Calculated properties

Task: estimate the r2SCAN+rVV10 result for tricarbonyl(1,3-cyclohexadiene)ruthenium adsorbed on a full inhibitor layer of acetic acid (bound by AcOH → C2H3O2* + ½ H2; 5.6 per nm²), less one molecule per cell, on bare TiN(100) (1.78 nm² cell).
Answer: nearest-neighbor distance from the molecule's O to surface Ti 2.34 Å, vertical position of the precursor's Ru atom relative to the topmost non-hydrogen atom of the unperturbed layer, positive above 0.7 Å and net Bader charge of the adsorbed molecule -0.03 e